MoCl5 adsorbed on a full inhibitor layer of methanesulfonic acid (bound by MeSO3H + OH* → CH3SO3* + H2O; 3.4 per nm²), less one molecule per cell, on a-SiO2 with an OH site density of 4.1 sites/nm² (lateral cell area 1.45 nm², under 10 Pa of gas) was studied in transition-state theory on optB88-vdW//r²SCAN+rVV10 (remark: not checked against measurements; one patch of a glass that a learned potential made; the slab has a lower form; with estimated vibrations), where its log10 of the equilibrium fractional coverage by the intact molecule, ignoring reactions (400 °C) equals -6.5. Within transition-state theory on rev-vdW-DF2//r²SCAN+rVV10, tetrakis(dimethylamido)hafnium adsorbed on a full inhibitor layer of 1,3-dimethylimidazol-2-ylidene (bound by IMe → C5H7N2* + ½ H2; 3.8 per nm²) on Ru (0001), bare (lateral cell area 1.57 nm², under 10 Pa of gas) (remark: not checked against measurements; with estimated vibrations) is found to have a log10 of the equilibrium fractional coverage by the intact molecule, ignoring reactions (250 °C) of -10.4.